Calculated properties

HSE06 predicts that C₆H₆O₈N₄ [P2₁/c] has a calculated band gap of 5.9 eV.
AFQMC on cohesion (with the RPA's size correction) predicts that GaAlN₂ [P3m1] has an AFQMC atomization energy per atom of 5.21 eV per atom and a correlation share of E_coh of 39 %.
r2SCAN+rVV10 predicts that hillite (Ca₂Zn(PO₄)₂·2H₂O) has a bulk modulus B_0 of 97 GPa.
Measurements on AcOF (CaF2 type, Fm-3m) find a density of 8.28 g/cm³ (X-ray density from lattice constants, X-ray diffraction). r2SCAN+rVV10 gives AcOF [F-43m] a density ρ of 8.34 g/cc, a decomposition energy ΔE_d (compound minus competing phases) of 36 meV/atom and a cohesive energy of 6.67 eV per atom.
HSE06 gives Cs₂WSe₄ [Pnma] a calculated smallest valence-to-conduction band separation at the same k-point of 2.26 eV.
r2SCAN gives MnPt₂Se₆ [P3̄1m] a bulk modulus B_0 of 26 GPa.
the RPA on the spins' coupling (on r2SCAN+U's orbitals) predicts that Zn₄MnTe₄Se [I4̄] (remark: too small to rank the orders) has a RPA energy difference ΔE = E(AFM) − E(FM) of -1 meV per magnetic atom.
r2SCAN+rVV10 gives lithium calcium silicate (Li₂CaSiO₄) [I4̄2m] a modulus of rigidity (G) of 63 GPa and a Young's modulus (Y) of 158 GPa.
r2SCAN predicts that Sc₃FeGe₃ [C2/m] has a formation energy of -0.7 eV per atom.
r2SCAN+rVV10 gives AlSiS [R3̄m] a V/N of 21 Å³ per atom.
r2SCAN predicts that the (011̄2) surface plane of cobalt trifluoride (CoF₃) [R3̄c] has a γ_surf of 0.5 J/m2.
r2SCAN predicts that the (103) surface of LaPt2GaSi [P4/nmm] has a γ_surf of 1.3 J/m2.